Simulation summary

| crystal | space group | theory | lowest optical-branch frequency at the BZ center (negative for an imaginary mode) [1/cm] |
|---|---|---|---|
| AlRhRuNb | I-4m2, No. 119 | r²SCAN | 155.0 |